Computed values

With HSE06, we obtain for BaSrZr2O6 (I4mm) a V/N of 14.5 Å³/atom.
Calculations on SnSiSe3 (No. 12) with r2SCAN+rVV10 yield a V/N of 26.5 Å³/atom.